Simulation summary

an extra Rh atom in amorphous Ta36Si14N50, relaxed from the largest voids, mean over sites
functional: PBEsol on r²SCAN geometries
remark: the same calculation in r2SCAN missed its lab check; a learned potential made the glass; the glass settled further at some sites; an estimate, as the glass settled further at some sites; single hops understate the barrier to diffusion
solution energy at the easiest hop's saddle (against bulk Rh): 1.13 eV